Simulation summary

trigonal BaOsCoO6 (space group #149), (11-20) surface, 7.6 Å thin film
functional: r²SCAN
largest spin moment on one atom: 2.642 μB

orthorhombic CaMg2S3 (space group #71), (010) surface, 5.4 Å thin film
functional: LDA
electron affinity: 2.6 eV

orthorhombic ZnTiN2 (space group #33), (010) surface, 16.2 Å thin film
functional: r2SCAN+rVV10
ionization potential: 4.6 eV

monoclinic In3Ga2P2As3 (space group #8), (010) surface, 4.1 Å thin film
functional: LDA
computed smallest direct gap: 1.835 eV

Ca2Cu4GeAs3 (space group P-4m2), neutral As-on-Cu antisite (site 1 of 3), 30-atom cell
functional: r2SCAN+D3(BJ)
density of states within about 0.4 eV of the Fermi level: 0.213 states/eV per atom

Na2PtS2 (space group Immm), (010) surface, 9.9 Å film
functional: rev-vdW-DF2
work function: 4.8 eV

rhombohedral ScIn2CrO6 (space group #146)
functional: HLE16
largest spin moment on one atom: 3.258 μB

In4SeS (space group C2/m)
functional: r²SCAN
volume: 26 Å³ per atom